{"compound": "TiSi2", "space_group": "Cmcm", "system": "free-standing 0.78 nm diameter [001] nanowire, 12 atoms per repeat, as Ti4Si8", "method": "RPBE on rescaled r2SCAN geometries", "remark": "this method missed its lab check on elements' work functions", "electron work function [eV]": 3.93}
{"compound": "initially bare Ir(100), after adsorbing 0.9 Br per nm²", "system": "1.18 nm² cell", "method": "r2SCAN+rVV10", "mean Bader charge before modification of surface Ir bonded to 1 Br of the added atoms [e]": -0.06, "average Bader charge on surface Ir atoms with 1 added Br, after surface modification [e]": -0.01, "pre-modification average Ir–Ir back-bond distance (bonds that remain unbroken) at surface Ir sites that bind 1 added Br [Å]": 2.673, "mean bond distance from surface Ir carrying 1 added Br to its back-bonded Ir neighbors, intact bonds, after modification [Å]": 2.696}
{"compound": "reaction SiH₃CH₃* → CH₃* + SiH₃* on Si-terminated tetragonal WSi₂(112) precovered with 14.5 Si per nm²", "system": "1.24 nm² of surface per periodic cell", "method": "harmonic transition-state theory on RPBE//rev-vdW-DF2", "remark": "the surface itself rearranges; the layer rearranges into a lower form than its reference; the search may have missed a lower arrangement of the layer", "log10 of the reactive sticking probability at 300 °C": -19.6}
{"compound": "low-cristobalite SiO₂(101) (single-silanol coverage: 4.9 nm⁻²)", "system": "band of the O-H stretch of weakly hydrogen-bonded OH bonded to Si (the higher in wavenumber of 2 such; 3 modes per cell) at the reacting site before the step O-H* + MoCl5 → O-MoCl4* + HCl, cell covering 1.6 square nanometres", "method": "r2SCAN+rVV10", "remark": "not checked against measurements", "out-of-plane IR intensity per cell [km/mol]": 13}